## SiGe3Te4I4 [P1]
LDA results
remark: doubtful: it includes the strain energy of another functional's geometry
alloy formation enthalpy from the C2/m parent compounds SiTeI and GeTeI: 1.865 meV per atom

## triclinic ordered Si₀.₅Ge₀.₅TeI [#2]
HSE12s results
remark: doubtful: it includes the strain energy of another functional's geometry
alloy formation enthalpy from the C2/m parent compounds SiTeI and GeTeI: -0.672 meV per atom